Simulation summary

Crystal, Symmetry, Case, Theory, Remark, Result
PbGe2Se3, Cmcm, -, r²SCAN+rVV10, -, average DOS within approximately ±0.4 eV of the Fermi level 0.120 states/eV per atom
δ-tungsten carbide, -, "carbon-site selenium (Se(C)), 1 out of 18", r²SCAN+D3(BJ)+SOC, -, average DOS within approximately ±0.4 eV of the Fermi level 0.117 states/eV per atom
Sc4IrPt2Zn, R-3m, "neutral Sc-on-Pt antisite, 32-atom cell", r²SCAN+SOC, -, average DOS within approximately ±0.4 eV of the Fermi level 0.590 states/eV per atom
La2TiZnAs2O2, P-4m2, -, HSEsol, -, average DOS within approximately ±0.4 eV of the Fermi level 0.351 states/eV per atom
MnFe5Ge3, P-31m, -, DFT-PBEsol, -, average DOS within approximately ±0.4 eV of the Fermi level 0.859 states/eV per atom; spin polarization near the Fermi level 12.42 %; highest spin magnetic moment among all atomic sites 2.612 μB
PdTe2, P-3m1, -, DFT-HSE06, -, average DOS within approximately ±0.4 eV of the Fermi level 0.394 states/eV per atom
L12 Fe3Pt, Pm-3m, "Cr substituting for Pt, 1 in 8", DFT-r2SCAN, doubtful, average DOS within approximately ±0.4 eV of the Fermi level 0.886 states/eV per atom; spin polarization near the Fermi level -69.14 %; net spin magnetisation per cell 69.19 μB; highest spin magnetic moment among all atomic sites 3.528 μB
Nb2WSi3C6, P3m1, "neutral silicon vacancy defect (Vac(Si)) (site 1 of 3), 48-atom host supercell", DFT-HSE06, -, average DOS within approximately ±0.4 eV of the Fermi level 0.236 states/eV per atom